First-principles data

Formula, Case, Functional, Remark, Ta self-force constant (same in all directions) [eV/Å²]
zinc blende gallium arsenide, "Ta_Ga, net charge +2 e", DFT (PBEsol), "from a small supercell, whose images affect the defect strongly", 16.9